Calculated properties

Within EAM (force field), tetragonal Co1 Pd2 Pt2 (I4/mmm) is found to have a lowest optical phonon at the zone centre (negative if imaginary) of 69.47 cm⁻¹.
Within HSE12s, the (010) monoclinic Co2 Sn3 Y3 surface (C2/m) (8.6 Å thick film) is found to have a calculated band gap of 0.00 eV.
Within DFT-r2SCAN, the (100) surface of Ir4Ni5 (I4/mmm) (7.8 Å film) is found to have a surface energy of 2.98 J/m2.
Within PET-MAD-S 1.6+D3(BJ) (machine-learned potential), trigonal As1 Ga6 P5 (P31m) is found to have a shear modulus (Hill average) of 49.07 GPa, a Young's modulus (Hill average) of 122.1 GPa, an elastic constant C11 of 151.0 GPa, an elastic constant C12 of 51.69 GPa, an elastic constant C13 of 33.30 GPa and an elastic constant C33 of 177.8 GPa.
the (001) cubic Bi1 Ir1 Se1 surface (P2₁3) (6.3 Å thick film) was studied in DFT-r2SCAN, where its ionization potential equals 4.73 eV.
Within HLE16, the (001) surface of LuPO4 (I41/a) (13.7 Å film) is found to have an ionization potential of 9.02 eV.
Within DFT-HSE06, the point defect V(O)⁰ (site 2 of 2) in trigonal O1 Zr2 (P3̄1m) (supercell of 27 atoms) (remark: doubtful: the average over energy may be far from the value at the Fermi level itself, and can even change the other way) is found to have a density of states within about 0.4 eV of the Fermi level of 0.324 states/eV per atom.
Within DFT-PBEsol, rhombohedral Au1 Bi1 In1 (R3̄m) is found to have a density of states within about 0.2 eV of the Fermi level of 0.374 states/eV per atom.
Within EAM (force field), CoAg2Cu (R3m) is found to have a bulk modulus of 126 GPa.
Within DFT (LDA), rhombohedral zinc metasilicate (R3c) is found to have a hole mass (harmonic mean over directions) of 1.971 m_e.
The point defect Lu(Sc) in tetragonal Cu1 Ga2 Sc1 (P4/mmm) (sublattice concentration 1/8) was studied in DFT-PBEsol, where its substitution energy equals 0.30 eV.
Within AM05, the (112̄0) hexagonal Bi1 C1 Hf2 surface (P6₃/mmc) (8.5 Å thick film) (remark: doubtful) is found to have a density of states within about 0.2 eV of the Fermi level of 0.494 states/eV per atom.